crystal  system  functional  remark  result
H2_i molecule in a-In-Ga-Zn-O at an In:Ga:Zn atomic ratio of 1:3:6  mean over sites beside voids  HSE06 (relaxed in HSE06)  a learned potential made the glass; not checked against measurements  lowest single-step barrier for H2 → M–H + OH (q = 0) 0.51 eV; lowest activation barrier ΔE‡ for single-step H2 migration (charge 0) 0.96 eV
one H atom captured in an O vacancy in a-InGaZnO_x (In:Ga:Zn = 1:3:2)  mean over 3 sites with 2 In + 1 Ga + 1 Zn around the site  HSE06  a learned potential made the glass; not checked against measurements  ΔE‡ of the lowest-barrier hop from H on metal to hydroxyl, defect charge +1 1.17 eV; lowest elementary-step migration energy of metal-bound H to another metal, charge +1 2.10 eV
oxygen vacancy in amorphous In–Ga–Zn–O (In:Ga:Zn = 2:1:1)  mean over 3 sites with 1 In + 2 Ga around the O site  HSE06  a learned potential made the glass; not checked against measurements  minimum single-hop barrier for vacancy migration, q = +2 0.64 eV
V_OH defect (one H inside an O vacancy) in amorphous In2O3  mean over sites  HSE06 (relaxed in HSE06)  a learned potential made the glass; not checked against measurements; in r2SCAN it would probably ionise first at some sites  ΔE‡ of the lowest-barrier hop from H on metal to hydroxyl, defect charge +1 1.23 eV
substitutional H on an O site in amorphous gallium zinc oxide (Ga/Zn = 1/1)  mean over 4 sites with 1 Ga + 2 Zn around the site  HSE06  a learned potential made the glass; not checked against measurements  ΔE‡ of the lowest-barrier hop from H on metal to hydroxyl, defect charge +1 1.35 eV; lowest elementary-step migration energy of metal-bound H to another metal, charge +1 1.72 eV
substitutional H on an O site in amorphous indium gallium oxide (In/Ga = 1/5)  mean over 11 sites with 3 Ga around the site  HSE06  a learned potential made the glass; not checked against measurements  lowest elementary-step migration energy of metal-bound H to another metal, charge +1 1.33 eV; ΔE‡ of the lowest-barrier hop from H on metal to hydroxyl, defect charge +1 1.29 eV
H_i in low-density a-InGaZnO4 (ρ = 5.24 g/cm³)  mean over 3 sites with 1 In + 1 Ga around the hydroxyl's O  HSE06  a learned potential made the glass; not checked against measurements  Ea,min (single proton hop to another O, q = +1) 0.84 eV
H_i defect in amorphous In-Zn oxide, cation ratio In:Zn = 1:2  mean over sites  HSE06  a learned potential made the glass; not checked against measurements; only 5 of 28 sites gave a value; in r2SCAN it would probably ionise first at some sites; a larger cell would probably lower r2SCAN's barrier at most sites  ΔE‡ of the lowest-barrier hop from H on metal to hydroxyl, defect charge -1 1.05 eV
interstitial hydrogen in amorphous indium gallium zinc oxide (In:Ga:Zn = 2:1:2)  mean over sites  DD-PBE0  a learned potential made the glass; not checked against measurements; in r2SCAN it would probably ionise first at some sites  lowest elementary-step migration energy of metal-bound H to another metal, charge -1 0.89 eV
interstitial hydrogen in amorphous indium gallium zinc oxide (In:Ga:Zn = 4:2:3)  mean over 5 sites with 1 In + 2 Zn around the hydroxyl's O  HSE06  a learned potential made the glass; not checked against measurements  Ea,min (single proton hop to another O, q = +1) 0.61 eV
interstitial H in amorphous In-Zn oxide (In:Zn = 5:1)  mean over sites  HSE06 (relaxed in HSE06)  a learned potential made the glass; not checked against measurements  Ea,min (single proton hop to another O, q = +1) 0.68 eV
interstitial hydrogen in amorphous indium gallium zinc oxide (In:Ga:Zn = 1:1:2)  mean over 3 sites with 1 In + 1 Ga + 1 Zn around the hydroxyl's O  HSE06  a learned potential made the glass; not checked against measurements  Ea,min (single proton hop to another O, q = +1) 0.65 eV
V_O-2H complex in a-Ga2O3  mean over sites  HISS  a learned potential made the glass; not checked against measurements  minimum elementary-step reaction barrier from two metal-coordinated H to H2 (defect charge 0) 1.62 eV; lowest elementary-step migration energy of metal-bound H to another metal, charge 0 0.90 eV; lowest single-step barrier from two metal-bound H atoms to one metal-bound H and a hydroxyl in charge state 0 1.56 eV
one H atom captured in an O vacancy in a-InGaZnO_x (In:Ga:Zn = 5:1:6)  mean over sites  r2SCAN  a learned potential made the glass; not checked against measurements; in r2SCAN it would probably ionise first at some sites  ΔE‡ of the lowest-barrier hop from H on metal to hydroxyl, defect charge +1 1.07 eV; lowest elementary-step migration energy of metal-bound H to another metal, charge +1 1.36 eV
H_i defect in amorphous In-Zn oxide, cation ratio In:Zn = 1:1  mean over 3 sites with 1 In + 2 Zn around the site  HSE06  a learned potential made the glass; not checked against measurements; in r2SCAN it would probably ionise first at some sites; a larger cell would probably lower r2SCAN's barrier at some sites  lowest elementary-step migration energy of metal-bound H to another metal, charge -1 1.09 eV
H2 interstitial in amorphous In-Ga oxide with a cation ratio of In:Ga = 3:1  mean over sites beside voids  HISS  a learned potential made the glass; not checked against measurements  lowest single-step barrier for H2 → M–H + OH (q = 0) 0.73 eV; lowest activation barrier ΔE‡ for single-step H2 migration (charge 0) 0.74 eV
interstitial H in amorphous In-Ga oxide (In:Ga = 2:1)  mean over sites  HSE06 (relaxed in HSE06)  a learned potential made the glass; not checked against measurements; in r2SCAN it would probably ionise first at some sites  lowest elementary-step migration energy of metal-bound H to another metal, charge -1 0.80 eV
oxygen vacancy in amorphous In–Ga–Zn–O (In:Ga:Zn = 1:2:1)  mean over sites  HSE06 (relaxed in HSE06)  a learned potential made the glass; not checked against measurements  minimum single-hop barrier for vacancy migration, q = +2 0.59 eV
O vacancy in amorphous Ga–Zn–O with a cation ratio Ga:Zn of 2:1  mean over sites  HSE06  a learned potential made the glass; not checked against measurements  minimum single-hop barrier for vacancy migration, q = +2 0.81 eV
interstitial hydrogen in amorphous indium gallium zinc oxide (In:Ga:Zn = 5:1:3)  mean over 7 sites with 2 In around the site  HSE06  a learned potential made the glass; not checked against measurements; in r2SCAN it would probably ionise first at some sites; a larger cell would probably lower r2SCAN's barrier at some sites  lowest elementary-step migration energy of metal-bound H to another metal, charge -1 0.81 eV
O vacancy in amorphous In–Zn–O with a cation ratio In:Zn of 1:3  mean over 5 sites with 4 Zn around the O site  HSE06  a learned potential made the glass; not checked against measurements  minimum single-hop barrier for vacancy migration, q = +2 0.34 eV
interstitial hydrogen in amorphous indium gallium zinc oxide (In:Ga:Zn = 3:2:1)  mean over 8 sites with 2 In + 1 Ga around the hydroxyl's O  HSE06  a learned potential made the glass; not checked against measurements  Ea,min (single proton hop to another O, q = +1) 0.72 eV
interstitial hydrogen in amorphous indium gallium zinc oxide (In:Ga:Zn = 10:1:1)  mean over sites  DD-PBE0  a learned potential made the glass; not checked against measurements; in r2SCAN it would probably ionise first at some sites  lowest elementary-step migration energy of metal-bound H to another metal, charge -1 0.85 eV
O vacancy occupied by two H in amorphous In-Zn oxide with In:Zn = 1:5  mean over sites  HSE06  a learned potential made the glass; not checked against measurements; a larger cell would probably lower r2SCAN's barrier at most sites  lowest single-step barrier from two metal-bound H atoms to one metal-bound H and a hydroxyl in charge state 0 1.19 eV